First-principles data

According to GW (G0W0 from PBE), HfZr3O8 (P-4m2) (-1% uniaxial strain along [110]) has a calculated band gap of 5.73 eV.

At the DFT (PBE) level, the lanthanum aluminum boride LaAl₂B (P6₂22) (-1% uniaxial strain along [11-20]) shows a calculated band gap of 0.00 eV.

At the rev-vdW-DF2 level, WHfS₂Te₂ (P-6m2) (-0.5% biaxial strain in the (0001) plane) shows a calculated band gap of 0.00 eV.

At the GW (G0W0 from PBE) level, the scandium indium gallium oxide ScIn₂GaO₆ (P-6m2) (at 8 GPa) shows a calculated band gap of 3.29 eV.

Measurements on LiTaO3 (R3c) find a band gap of 4.7 eV. According to RPBE, LiNbO3-type LiTaO₃ has a calculated band gap of 3.75 eV.

Experiment gives unstrained ZnS (phase not stated) a band gap of 3.54 eV (bulk). According to PBE0@PBE, 10H-ZnS (P6₃mc) (-1% uniaxial strain along [11-20]) has a calculated band gap of 4.07 eV.

At the DFT (LDA) level, the gallium aluminum phosphide GaAl₂P₃ (Imm2) shows a calculated band gap of 1.51 eV.

At the DFT (PBE) level, ZrSi₃Ge₄ (Pmm2) shows a calculated band gap of 0.00 eV.